Within PBEsol, Li6SbAs (P-3m1) (2/2 SL) is found to have a conduction-band effective mass of 0.28 mₑ.